r2SCAN+rVV10 run on otherwise clean InAs(111)B-2×2, reaction H* → H(g) (desorption of a radical) at a surface As adatom, a neighbouring As bears nothing, 1.92 nm² cell (remark: includes a rearrangement of the surface; the surface rearranged as it relaxed) finished: As–H bond length in the reactant state, before scission = 1.53 Å